Simulation summary

B3PW91 gives MgAl₂GeO₆ (P3̄m1, No. 164) (on the lattice of MgAl2SnO6) a calculated band gap of 0.78 eV. rVV10 gives ZrVS₃Se (Pm, No. 6) (-1.5% uniaxial strain along [010]) a magnetic moment of 0.17 μ_B/atom. HISS predicts that Sn₂Si₄C₅Ge (Pmm2, No. 25) (at 10 GPa) has a DOS near EF (about ±0.4 eV) of 0.034 states/eV per atom. DFT-r2SCAN predicts that TiNbPd₈ (P4/m, No. 83) (at 6 GPa) has an a-axis lattice constant of 6.199 angstrom, a c of 3.814 angstrom, a theoretical density of 11.24 g/cm3, an average distance from each atom to its closest neighbor of 2.722 angstrom, a min. Ti–1NN distance of 2.714 angstrom and a distance from Ti to its farthest first-shell neighbor of 2.777 angstrom. DFT-r2SCAN predicts that TaMoIrRh (Pmmm, No. 47) has a theoretical density of 15.68 g/cm3, an average distance from each atom to its closest neighbor of 2.764 angstrom, an a-axis lattice constant of 3.887 angstrom, a unit cell dimension b of 3.931 angstrom, a c of 3.965 angstrom and an avg. NN distance at the Ta site (12 neighbors) of 2.777 angstrom. DFT-HSE06 predicts that SrVAlS₄ (P4/nbm, No. 125) has a heat of formation of -1.58 eV per atom. revTPSS gives Ti5TaSiC3 (P3m1) a calculated band gap of 0.00 eV. PET-OMat-S (machine-learned potential) gives NaLiNb₂Se₄ (P3̄m1, No. 164) (remark: without LO-TO splitting) a top zone-centre optical mode of 314 cm^-1.